DFT-HSE06 gives interstitial C in zinc-blende GaAs (space group F-43m) (charge 0, spin 1, about Cs symmetry, nucleus: As with 4 Ga at 2.43 to 2.45 Å, 3.48 Å from the atom with the most spin, mean of 4 alike) (remark: the isotropic part lacks core polarization; in a test radical the isotropic part was over 25% off the all-electron value) a ⁷⁵As isotropic hyperfine coupling constant a$_{iso}$ of 32.1 MHz and a ⁷⁵As anisotropic hyperfine constant b (A∥ = a + 2b) of 5.09 MHz.
DD-PBE0 on HSE06 geometries predicts that an As dopant on a Si site next to a C dopant on an O site in alpha-quartz SiO$_2$ (space group P3$_2$21) (charge 0, spin 1/2, about C1 symmetry, nucleus: As with 2 O at 1.79 to 1.80 Å and 1 C at 1.89 Å, part of the defect, 1.89 Å from the atom with the most spin) (remark: the isotropic part lacks core polarization) has a ⁷⁵As isotropic hyperfine coupling constant a$_{iso}$ of -7.52 MHz and a ⁷⁵As anisotropic hyperfine constant b (A∥ = a + 2b) of -17.8 MHz.
PBEsol on HSE06 geometries predicts that As on O's site in beta-Ga2O3 (space group C2/m) (charge 0, spin 1/2, on the O site with 3 Ga at a mean 1.91 Å, about Cs symmetry, nucleus: As with 3 Ga at 2.26 to 2.34 Å, part of the defect and with the most spin) (remark: this charge is never the stable one; the isotropic part lacks core polarization; in a test radical the isotropic part was over 25% off the all-electron value) has a ⁷⁵As isotropic hyperfine coupling constant a$_{iso}$ of 241 MHz and a ⁷⁵As anisotropic hyperfine constant b (A∥ = a + 2b) of 206 MHz.
DD-PBE0 on HSE06 geometries predicts that an As dopant on a Zr site in monoclinic ZrO$_2$ (space group P2$_1$/c) (charge -2, spin 1/2, about C1 symmetry, nucleus: As with 2 O at 1.84 to 1.85 Å, part of the defect and with the most spin) (remark: this charge is never the stable one; the isotropic part lacks core polarization) has a ⁷⁵As isotropic hyperfine coupling constant a$_{iso}$ of -138 MHz and a ⁷⁵As anisotropic hyperfine constant b (A∥ = a + 2b) of 278 MHz.
DFT-HSE06 predicts that As on Si's site next to interstitial C in diamond cubic Si (space group Fd-3m) (charge 0, spin 1/2, about Cs symmetry, nucleus: As with 1 C at 1.90 Å and 2 Si at 2.34 Å, part of the defect, 1.9 Å from the atom with the most spin) (remark: sensitive to the k-mesh; the isotropic part lacks core polarization; in a test radical the isotropic part was over 25% off the all-electron value) has a ⁷⁵As isotropic hyperfine coupling constant a$_{iso}$ of -23.9 MHz and a ⁷⁵As anisotropic hyperfine constant b (A∥ = a + 2b) of -5.17 MHz.
DFT-HSE06 predicts that an As-vacancy complex in C (space group Fd-3m) (charge +1, spin 1, about D3d symmetry, nucleus: As with 6 C at 2.02 Å, part of the defect, 2.02 Å from the atom with the most spin) (remark: the isotropic part lacks core polarization; in a test radical the isotropic part was over 25% off the all-electron value) has a ⁷⁵As isotropic hyperfine coupling constant a$_{iso}$ of -255 MHz and a ⁷⁵As anisotropic hyperfine constant b (A∥ = a + 2b) of 4.54 MHz.